We ran LAK on r2SCAN geometries on an O atom (bonded to 2 In, 1 Ga and 1 Zn at 1.90 to 2.42 Å) in reduced-density amorphous InGaZnO4 (ρ = 4.75 g cm⁻³) (defect-free, melt-quenched sample 5) (remark: such values missed their lab check; a learned potential made the glass) and found that its ¹⁷O C_Q is -2.84 MHz.
When CH3CH(CH3)CH2CH(CH3)CH3 adsorbed on Ru(10-11) is calculated with detailed balance with unit sticking on optB88-vdW//rev-vdW-DF2 (remark: the same calculation in rev-vdW-DF2 missed its lab check on binding energies), the log10 of the desorption rate constant in s⁻¹ at 200 °C is 7.4, the log10 of the desorption rate constant in s⁻¹ at 300 °C is 9.0 and the log10 of the desorption rate constant in s⁻¹ at 400 °C is 10.1.
We ran rev-vdW-DF2 on the band of the Hf-O stretch of OH bonded to Hf (one mode per cell) at the reacting site after the step O-HfCl3* + H2O → O-HfCl2(OH)* + HCl (earlier: HfCl4 binds at O-H and loses Cl as HCl) on hydroxylated α-cristobalite SiO2(101) (single silanols, 4.9 OH/nm²) (A_cell = 1.6 nm²) (remark: not checked against measurements; the product may have lower forms; less sure, as it couples to atoms that were held) and found that its per-cell infrared absorption intensity for light polarized normal to the surface is 0.3 km/mol.
We ran DFT (r2SCAN) on an extra Na atom in amorphous Ta2O5 (charge +1, mean over cells' lowest sites) (remark: this method missed its lab check; a learned potential made the glass) and found that its distance between Na and the closest atom is 2.34 angstrom.
When wurtzite Al0.75Sc0.25N with 2.08% Hf on the cation sublattice and 2.08% C on the anion sublattice (zero stress, one Al35Sc12HfCN47 special quasirandom structure (SQS), single-domain) is calculated with r2SCAN+rVV10 (remark: not checked against measurements), the stress-form piezoelectric constant (e33) is 2.42 C/m2, the stress-form piezoelectric constant (e31) is -0.74 C/m2, the stress-form piezoelectric constant (e15) is -0.25 C/m2 and the e31,f is -2.09 C/m2.
When a missing hafnium atom in monoclinic hafnia (charge +1, spin 1/2, about C1 symmetry, nucleus: O with 3 Hf at 2.08 to 2.19 Å and 1 O at 2.19 Å, 2.19 Å from the atom with the most spin) is calculated with hybrid DFT (HSE06) (remark: a lower, rearranged state exists; the state is in doubt), the ¹⁷O isotropic hyperfine coupling constant is -56.7 MHz, the anisotropic ¹⁷O hyperfine coupling constant b (A∥ = a + 2b) is -48.8 MHz, the e²qQ/h for ¹⁷O is -5.34 MHz, the quadrupole asymmetry parameter is 0.43, the net spin within the atom's Voronoi cell is 0.299 electrons and the spin-up minus spin-down s occupation in the atom's PAW sphere is 0.009 electrons.
When an O atom (bonded to 3 In; 2.72 Å from the defect) at an O vacancy holding one H (charge +1; as H on metal; the missing O was bonded to 4 In; nearest metals In at 2.1 Å, In at 2.2 Å, In at 2.8 Å, Zn at 3.2 Å and In at 3.2 Å) in amorphous oxide of In and Zn in the atomic ratio 1:1 is calculated with HSE06 on r2SCAN geometries (remark: such values missed their lab check; a learned potential made the glass; includes a lasting rearrangement of the glass), the ¹⁷O C_Q is 4.98 MHz.
We ran scalar-relativistic MP2 on an isolated system of one neutral ruthenium atom and one neutral silver atom (lowest electronic state found, classical scattering, repulsive part of the potential, vs. center-of-mass energy) (remark: not checked against measurements) and found that its cross section for momentum transfer at an energy of 100 eV is 4.84 Å², its cross section for momentum transfer at an energy of 300 eV is 3.13 Å² and its cross section for momentum transfer at an energy of 1000 eV is 1.82 Å².
We ran transition-state theory on ωB97M-V//r2SCAN+rVV10 on the reaction PH2* → PH* + H* (decomposition of an adsorbed fragment; the group's H moves to a surface Si atom that is two bonds from its site) at two neighbouring top atoms (Si-PH2 and bare Si) on otherwise H-covered 4H-SiC(0001) (0.98 nm² cell) (remark: r2SCAN+rVV10 missed its lab check on barriers) and found that its log10 of k in 1/s for the activated step at a temperature of 1100 °C is 11.1, its log10 of k in 1/s for the activated step at a temperature of 1350 °C is 11.4 and its log10 of k in 1/s for the activated step at a temperature of 1600 °C is 11.6.
When the gas-phase dissociative ionization e⁻ + SnCpMe3 → SnMe3 + Cp⁺ + 2 e⁻ is calculated with B2GP-PLYP-D3(BJ)//ωB97X-D3(BJ) (remark: not checked against measurements), the thermodynamic threshold energy at 0 K is 10.75 eV.
We ran transition-state theory on RPBE with r2SCAN+rVV10's prefactor on a single Ir adatom on Ir(111) with Ga in a quarter of its top layer (remark: not checked against measurements; the added element's arrangement is assumed; the prefactor is assumed, and may be tenfold off) and found that its per-path rate constant for adatom exchange with a surface atom at 25 °C is 450 s⁻¹, its per-path rate constant for adatom exchange with a surface atom at 100 °C is 43000 s⁻¹, its per-path rate constant for adatom exchange with a surface atom at 250 °C is 7.6e+06 s⁻¹ and its per-path rate constant for adatom exchange with a surface atom at 400 °C is 1.4e+08 s⁻¹.
When a 4-layer stack of H-MoTe2 in AbA CaC BcB CbC stacking (stacking listed bottom to top, anions in uppercase) is calculated with rev-vdW-DF2 (remark: not checked against measurements), the electrostatic potential offset of layer 2 relative to layer 1 (averaged over each layer's atoms, layers labelled from the bottom) is 65.8 mV, the electrostatic potential offset of layer 3 relative to layer 2 (averaged over each layer's atoms, layers labelled from the bottom) is 57.1 mV and the electrostatic potential offset of layer 4 relative to layer 3 (averaged over each layer's atoms, layers labelled from the bottom) is -7.7 mV.